- Ta-Nb compound Ta₅Nb₃ [P4/mmm]: DFT (r2SCAN) 400–700 nm absorption cross section per volume of a sphere in water in the small-particle limit 17 μm²/μm³, 700–1350 nm absorption cross section per volume of a sphere in water in the small-particle limit 4.0 μm²/μm³
- As₂BTi₆ [P-62m]: DFT (r2SCAN) 400–700 nm absorption cross section per volume of a sphere in water in the small-particle limit 14 μm²/μm³, 700–1350 nm absorption cross section per volume of a sphere in water in the small-particle limit 4.0 μm²/μm³
- Mo-Co compound Mo₂Co [I4/mcm]: DFT (r2SCAN) 400–700 nm absorption cross section per volume of a sphere in water in the small-particle limit 7.9 μm²/μm³, 700–1350 nm absorption cross section per volume of a sphere in water in the small-particle limit 2.9 μm²/μm³
- CaZn₂GaSi (calcium zinc gallium silicide) [I-4m2]: DFT (r2SCAN) 400–700 nm absorption cross section per volume of a sphere in water in the small-particle limit 11 μm²/μm³, 700–1350 nm absorption cross section per volume of a sphere in water in the small-particle limit 4.9 μm²/μm³
- CeRh2B2C [I4/mmm]: DFT (r2SCAN) 400–700 nm absorption cross section per volume of a sphere in water in the small-particle limit 15 μm²/μm³, 700–1350 nm absorption cross section per volume of a sphere in water in the small-particle limit 4.4 μm²/μm³
- Ti-Cu-Au compound TiCu₅Au₆ [Immm]: DFT (r2SCAN) 400–700 nm absorption cross section per volume of a sphere in water in the small-particle limit 14 μm²/μm³, 700–1350 nm absorption cross section per volume of a sphere in water in the small-particle limit 3.7 μm²/μm³
- Ti-Ru-Ga compound Ti₄Ru₃Ga [P4/mmm]: DFT (r2SCAN) 400–700 nm absorption cross section per volume of a sphere in water in the small-particle limit 7.7 μm²/μm³, 700–1350 nm absorption cross section per volume of a sphere in water in the small-particle limit 3.1 μm²/μm³
- Ca3Au [P21/m]: DFT (r2SCAN) 400–700 nm absorption cross section per volume of a sphere in water in the small-particle limit 61 μm²/μm³, 700–1350 nm absorption cross section per volume of a sphere in water in the small-particle limit 6.3 μm²/μm³
- Sr-Pd-Zn compound Sr₂PdZn₇ [P-4m2]: DFT (r2SCAN) 400–700 nm absorption cross section per volume of a sphere in water in the small-particle limit 25 μm²/μm³, 700–1350 nm absorption cross section per volume of a sphere in water in the small-particle limit 3.2 μm²/μm³
- Ir₃Si (iridium silicide) [I4/mcm]: DFT (r2SCAN) 400–700 nm absorption cross section per volume of a sphere in water in the small-particle limit 7.4 μm²/μm³, 700–1350 nm absorption cross section per volume of a sphere in water in the small-particle limit 3.2 μm²/μm³
- NbNi9Ga2 [P4/mmm]: DFT (r2SCAN) 400–700 nm absorption cross section per volume of a sphere in water in the small-particle limit 13 μm²/μm³, 700–1350 nm absorption cross section per volume of a sphere in water in the small-particle limit 2.3 μm²/μm³
- Ti₄NiInN₂ (titanium nickel indium nitride) [P-6m2]: DFT (r2SCAN) 400–700 nm absorption cross section per volume of a sphere in water in the small-particle limit 13 μm²/μm³, 700–1350 nm absorption cross section per volume of a sphere in water in the small-particle limit 4.4 μm²/μm³
- WPd3 [Pmmn]: DFT (r2SCAN) 400–700 nm absorption cross section per volume of a sphere in water in the small-particle limit 7.9 μm²/μm³, 700–1350 nm absorption cross section per volume of a sphere in water in the small-particle limit 2.6 μm²/μm³
- AgInSbSe4 [Imma]: r²SCAN+rVV10 400–700 nm absorption cross section per volume of a sphere in water in the small-particle limit 5.5 μm²/μm³, 700–1350 nm absorption cross section per volume of a sphere in water in the small-particle limit 2.0 μm²/μm³
- Ce-Co-Os compound CeCoOs [Imma]: DFT (r2SCAN) 400–700 nm absorption cross section per volume of a sphere in water in the small-particle limit 9.9 μm²/μm³, 700–1350 nm absorption cross section per volume of a sphere in water in the small-particle limit 3.2 μm²/μm³
- Sr₂GaSnAs (strontium gallium tin arsenide) [P2₁/m]: r²SCAN+rVV10 400–700 nm absorption cross section per volume of a sphere in water in the small-particle limit 14 μm²/μm³, 700–1350 nm absorption cross section per volume of a sphere in water in the small-particle limit 3.8 μm²/μm³
- W-Cr compound W₃Cr₂ [P4/mmm]: DFT (r2SCAN) 400–700 nm absorption cross section per volume of a sphere in water in the small-particle limit 8.9 μm²/μm³, 700–1350 nm absorption cross section per volume of a sphere in water in the small-particle limit 3.6 μm²/μm³
- Sc-Be-Al compound Sc₅BeAl₄ [P4/mmm]: DFT (r2SCAN) 400–700 nm absorption cross section per volume of a sphere in water in the small-particle limit 14 μm²/μm³, 700–1350 nm absorption cross section per volume of a sphere in water in the small-particle limit 3.8 μm²/μm³
- BaSrPt₂As₂ (barium strontium platinum arsenide) [P-3m1]: r²SCAN+rVV10 400–700 nm absorption cross section per volume of a sphere in water in the small-particle limit 29 μm²/μm³, 700–1350 nm absorption cross section per volume of a sphere in water in the small-particle limit 4.7 μm²/μm³
- Ta5VSb2 [P-4m2]: DFT (r2SCAN) 400–700 nm absorption cross section per volume of a sphere in water in the small-particle limit 10 μm²/μm³, 700–1350 nm absorption cross section per volume of a sphere in water in the small-particle limit 3.8 μm²/μm³
- LaGaC (lanthanum gallium carbide) [C2/m]: DFT (r2SCAN) 400–700 nm absorption cross section per volume of a sphere in water in the small-particle limit 21 μm²/μm³, 700–1350 nm absorption cross section per volume of a sphere in water in the small-particle limit 5.8 μm²/μm³
- BaPdIn2 [Cmcm]: DFT (r2SCAN) 400–700 nm absorption cross section per volume of a sphere in water in the small-particle limit 22 μm²/μm³, 700–1350 nm absorption cross section per volume of a sphere in water in the small-particle limit 6.9 μm²/μm³
- BaPdSi₃ (barium palladium silicide) [I4mm]: DFT (r2SCAN) 400–700 nm absorption cross section per volume of a sphere in water in the small-particle limit 14 μm²/μm³, 700–1350 nm absorption cross section per volume of a sphere in water in the small-particle limit 6.3 μm²/μm³
- ReB2-type WB2 [P63/mmc]: DFT (r2SCAN) 400–700 nm absorption cross section per volume of a sphere in water in the small-particle limit 12 μm²/μm³, 700–1350 nm absorption cross section per volume of a sphere in water in the small-particle limit 4.4 μm²/μm³